| Compound | Space group | Functional | Mean Rb–neighbor distance (14 nearest neighbors) [Å] |
|---|---|---|---|
| Rb2MgZn2Se4 | C2/m | r²SCAN | 3.751 |
| Rb2CdZn2O4 | C2/m | HSE | 3.223 |